formula  system  functional  remark  mean reaction energy (from zero up to this coverage) [eV]
initially clean Si(100)-p(2×2) with buckled dimers after adsorption of 13.5 N atoms per nm²  reaction N(g) → N(surface), 1.18 nm² cell  HSE06//r2SCAN+rVV10  r2SCAN+rVV10 missed its lab check on metals; a rebuilt layer, which a real surface needn't reach  -6.39